Computed values

orthorhombic Sr₃Sc₂In₉ (#71)
functional: r²SCAN
Sr 4d projected DOS at the Fermi level (states/eV per Sr atom): 0.36
Sc 3d projected DOS at the Fermi level (states/eV per Sc atom): 1.01
In 5s projected DOS at the Fermi level (states/eV per In atom): 0.043
In 5p projected DOS at the Fermi level (states/eV per In atom): 0.29

tetragonal RhPdGa₂ (#123)
functional: r²SCAN
Rh 4d projected DOS at the Fermi level (states/eV per Rh atom): 0.52
Pd 4d projected DOS at the Fermi level (states/eV per Pd atom): 0.22
Ga 4s projected DOS at the Fermi level (states/eV per Ga atom): 0.13
Ga 4p projected DOS at the Fermi level (states/eV per Ga atom): 0.20

Y2Ga (Pmmn)
functional: r²SCAN
Y 4d projected DOS at the Fermi level (states/eV per Y atom): 0.65
Ga 4s projected DOS at the Fermi level (states/eV per Ga atom): 0.008
Ga 4p projected DOS at the Fermi level (states/eV per Ga atom): 0.19

monoclinic Ca₃IrZn₃ (#12)
functional: r²SCAN
Ca 3d projected DOS at the Fermi level (states/eV per Ca atom): 0.48
Ir 5d projected DOS at the Fermi level (states/eV per Ir atom): 0.39
Zn 3d projected DOS at the Fermi level (states/eV per Zn atom): 0.008

tetragonal La₁₁In₆Si₄ (#139)
functional: r²SCAN
La 5d projected DOS at the Fermi level (states/eV per La atom): 0.71
La 4f projected DOS at the Fermi level (states/eV per La atom): 0.066
In 5s projected DOS at the Fermi level (states/eV per In atom): 0.029
In 5p projected DOS at the Fermi level (states/eV per In atom): 0.60
Si 3p projected DOS at the Fermi level (states/eV per Si atom): 0.22

tetragonal TiAu₄ (#87)
functional: r²SCAN
Ti 3d projected DOS at the Fermi level (states/eV per Ti atom): 1.25
Au 5d projected DOS at the Fermi level (states/eV per Au atom): 0.070

L12 ScPt₃ (#221)
functional: r²SCAN
Sc 3d projected DOS at the Fermi level (states/eV per Sc atom): 0.20
Pt 5d projected DOS at the Fermi level (states/eV per Pt atom): 0.80

monoclinic La₄SnBiTe₂ (#10)
functional: r2SCAN+rVV10
Te 5s projected DOS at the Fermi level (states/eV per Te atom): 0.002
Te 5p projected DOS at the Fermi level (states/eV per Te atom): 0.049

HfPdSb (Pnma)
functional: r²SCAN
Hf 5d projected DOS at the Fermi level (states/eV per Hf atom): 0.68
Pd 4d projected DOS at the Fermi level (states/eV per Pd atom): 0.13
Sb 5s projected DOS at the Fermi level (states/eV per Sb atom): 0.007
Sb 5p projected DOS at the Fermi level (states/eV per Sb atom): 0.080

tetragonal PrCu₂Si₂ (#139)
functional: r²SCAN
Pr 5d projected DOS at the Fermi level (states/eV per Pr atom): 0.39
Cu 3d projected DOS at the Fermi level (states/eV per Cu atom): 0.087
Si 3p projected DOS at the Fermi level (states/eV per Si atom): 0.24

tetragonal Sc₃FeRu₄ (#123)
functional: r²SCAN
Sc 3d projected DOS at the Fermi level (states/eV per Sc atom): 0.36
Fe 3d projected DOS at the Fermi level (states/eV per Fe atom): 0.33
Ru 4d projected DOS at the Fermi level (states/eV per Ru atom): 0.85

trigonal HgSbAs (#156)
functional: r2SCAN+rVV10
Hg 5d projected DOS at the Fermi level (states/eV per Hg atom): 0.008
Sb 5s projected DOS at the Fermi level (states/eV per Sb atom): 0.041
Sb 5p projected DOS at the Fermi level (states/eV per Sb atom): 0.30
As 4s projected DOS at the Fermi level (states/eV per As atom): 0.029
As 4p projected DOS at the Fermi level (states/eV per As atom): 0.26

rhombohedral LaPd₂Sb (#166)
functional: r²SCAN
La 5d projected DOS at the Fermi level (states/eV per La atom): 0.61
La 4f projected DOS at the Fermi level (states/eV per La atom): 0.056
Pd 4d projected DOS at the Fermi level (states/eV per Pd atom): 0.14
Sb 5s projected DOS at the Fermi level (states/eV per Sb atom): 0.027
Sb 5p projected DOS at the Fermi level (states/eV per Sb atom): 0.21

Mo2RuB2 (Pnnm)
functional: r²SCAN
Mo 4d projected DOS at the Fermi level (states/eV per Mo atom): 0.89
Ru 4d projected DOS at the Fermi level (states/eV per Ru atom): 1.10
B 2p projected DOS at the Fermi level (states/eV per B atom): 0.11

tetragonal Sr₃Mg₄ (#139)
functional: r²SCAN
Sr 4d projected DOS at the Fermi level (states/eV per Sr atom): 0.92

trigonal ordered Na₂Ba₀.₂₅Sr₀.₇₅ (#156)
functional: r²SCAN
Ba 5d projected DOS at the Fermi level (states/eV per Ba atom): 1.50
Sr 4d projected DOS at the Fermi level (states/eV per Sr atom): 0.94

VFe2B4 (Immm)
functional: r²SCAN
V 3d projected DOS at the Fermi level (states/eV per V atom): 0.77
Fe 3d projected DOS at the Fermi level (states/eV per Fe atom): 0.75
B 2p projected DOS at the Fermi level (states/eV per B atom): 0.078

rhombohedral Ti₃Ru₄Al (#166)
functional: r²SCAN
Ti 3d projected DOS at the Fermi level (states/eV per Ti atom): 0.44
Ru 4d projected DOS at the Fermi level (states/eV per Ru atom): 0.33
Al 3p projected DOS at the Fermi level (states/eV per Al atom): 0.35

cubic ScPdPtCu (#216)
functional: r²SCAN
Sc 3d projected DOS at the Fermi level (states/eV per Sc atom): 0.44
Pd 4d projected DOS at the Fermi level (states/eV per Pd atom): 0.26
Pt 5d projected DOS at the Fermi level (states/eV per Pt atom): 0.24
Cu 3d projected DOS at the Fermi level (states/eV per Cu atom): 0.11

rhombohedral Am₂ON (#166)
functional: r²SCAN
Am 6d projected DOS at the Fermi level (states/eV per Am atom): 0.15
Am 5f projected DOS at the Fermi level (states/eV per Am atom): 0.95
O 2p projected DOS at the Fermi level (states/eV per O atom): 0.079
N 2p projected DOS at the Fermi level (states/eV per N atom): 0.17

tetragonal Mn₂CoGaC (#123)
functional: r²SCAN
Mn 3d projected DOS at the Fermi level (states/eV per Mn atom): 0.42
Co 3d projected DOS at the Fermi level (states/eV per Co atom): 0.78
Ga 4s projected DOS at the Fermi level (states/eV per Ga atom): 0.058
Ga 4p projected DOS at the Fermi level (states/eV per Ga atom): 0.16
C 2p projected DOS at the Fermi level (states/eV per C atom): 0.24

hexagonal Y₁₀Ga₃As₃ (#189)
functional: r²SCAN
Y 4d projected DOS at the Fermi level (states/eV per Y atom): 0.53
Ga 4s projected DOS at the Fermi level (states/eV per Ga atom): 0.007
Ga 4p projected DOS at the Fermi level (states/eV per Ga atom): 0.19
As 4s projected DOS at the Fermi level (states/eV per As atom): 0.006
As 4p projected DOS at the Fermi level (states/eV per As atom): 0.045

ZrNbGe (I4/mmm)
functional: r²SCAN
Zr 4d projected DOS at the Fermi level (states/eV per Zr atom): 0.51
Nb 4d projected DOS at the Fermi level (states/eV per Nb atom): 0.59
Ge 4s projected DOS at the Fermi level (states/eV per Ge atom): 0.005
Ge 4p projected DOS at the Fermi level (states/eV per Ge atom): 0.12

tetragonal NbV₄W₅ (#123)
functional: r²SCAN
Nb 4d projected DOS at the Fermi level (states/eV per Nb atom): 0.47
V 3d projected DOS at the Fermi level (states/eV per V atom): 0.79
W 5d projected DOS at the Fermi level (states/eV per W atom): 0.59